{"compound": "LiYH4", "space_group": "I41/a", "method": "r2SCAN", "calculated energy gap [eV]": 3.03}
{"compound": "Sc2PdB3C3Bi", "space_group": "P3", "method": "HSE06", "remark": "without spin-orbit coupling", "calculated energy gap [eV]": 0.15}
{"compound": "Mn2GaGe2N5", "space_group": "C222", "method": "r2SCAN", "calculated energy gap [eV]": 1.24}
{"compound": "SrCs3SiSe2S2I", "space_group": "P21/c", "method": "HSE06", "calculated energy gap [eV]": 3.78}
{"compound": "chalcopyrite zinc tin nitride", "method": "r2SCAN+rVV10", "calculated energy gap [eV]": 0.38}
{"compound": "KCd6ScTe8 (potassium cadmium scandium telluride)", "space_group": "P-3m1", "method": "r2SCAN+rVV10", "calculated energy gap [eV]": 1.28}
{"compound": "ZnGaAlO4 (zinc gallium aluminum oxide)", "space_group": "Imma", "method": "HSE06", "calculated energy gap [eV]": 5.08}
{"compound": "Hg3ZnAu8O16 (mercury zinc gold oxide)", "space_group": "P-4", "method": "DD-RSH-CAM with spin-orbit coupling", "calculated energy gap [eV]": 2.88}
{"compound": "Sr4Au2BiSb (strontium gold bismuth antimonide)", "space_group": "P4/mmm", "method": "HSE06", "calculated energy gap [eV]": 0.67}
{"compound": "LiTaO2 (lithium tantalum oxide)", "space_group": "R3m", "method": "HSE06", "calculated energy gap [eV]": 2.71}
{"compound": "NaAsN2", "space_group": "I-42d", "method": "HSE06", "calculated energy gap [eV]": 4.50}
{"compound": "NaCa3Nb4N8 (sodium calcium niobium nitride)", "space_group": "R-3m", "method": "r2SCAN", "calculated energy gap [eV]": 0.00}
{"compound": "TiSi2O6", "space_group": "C2/c", "method": "HSE06", "calculated energy gap [eV]": 5.31}
{"compound": "TlCuHfTe3 (thallium copper hafnium telluride)", "space_group": "Cmcm", "method": "r2SCAN+rVV10", "calculated energy gap [eV]": 0.12}
{"compound": "Si7As5", "space_group": "P2/m", "method": "HSE06", "calculated energy gap [eV]": 1.75}
{"compound": "YIrSe3 (yttrium iridium selenide)", "space_group": "Pnma", "method": "HSE06+D3", "calculated energy gap [eV]": 1.25}
{"compound": "ZnBe2Te3 (zinc beryllium telluride)", "space_group": "P3m1", "method": "r2SCAN+rVV10", "calculated energy gap [eV]": 2.12}
{"compound": "Ga2Cd3Si2As2P2S4", "space_group": "Pc", "method": "r2SCAN", "calculated energy gap [eV]": 1.74}
{"compound": "Nb2NaKO4F4", "space_group": "Pnma", "method": "r2SCANh", "calculated energy gap [eV]": 3.97}
{"compound": "xenon(II) fluoride", "space_group": "P63/mmc", "method": "HSE06+D3", "calculated energy gap [eV]": 5.00}
{"compound": "LiMg6InO8 (lithium magnesium indium oxide)", "space_group": "Fm-3m", "method": "r2SCANh", "calculated energy gap [eV]": 5.42}
{"compound": "MgPaCSb", "space_group": "P4/nmm", "method": "HSE06", "calculated energy gap [eV]": 0.78}
{"compound": "Rb4Zn9Sb14 (rubidium zinc antimonide)", "space_group": "P23", "method": "HSE06", "calculated energy gap [eV]": 0.00}
{"compound": "YRhC (yttrium rhodium carbide)", "space_group": "P42/mmc", "method": "r2SCAN", "calculated energy gap [eV]": 0.00}
{"compound": "Zn3AsP", "space_group": "P42/nmc", "method": "HSE06", "calculated energy gap [eV]": 0.99}
{"compound": "NaGeBO3", "space_group": "P63", "method": "HSE06", "calculated energy gap [eV]": 4.84}
{"compound": "AlSiTe3", "space_group": "R-3", "method": "G0W0 with spin-orbit coupling", "calculated energy gap [eV]": 1.84}
{"compound": "GaZnSrSi5As2", "space_group": "P-3m1", "method": "HSE06", "calculated energy gap [eV]": 0.92}
{"compound": "MgPb4SeS4", "space_group": "I4/m", "method": "DD-r2SCANH with spin-orbit coupling", "calculated energy gap [eV]": 1.22}
{"compound": "AlYCa3GeTe2O14", "space_group": "C2/m", "method": "HSE06", "calculated energy gap [eV]": 3.63}
{"compound": "CdBe3Se4 (cadmium beryllium selenide)", "space_group": "Pmn21", "method": "DD-r2SCANH with spin-orbit coupling", "calculated energy gap [eV]": 4.02}
{"compound": "Al2Si7C7N2", "space_group": "P3m1", "method": "HSE06", "calculated energy gap [eV]": 1.12}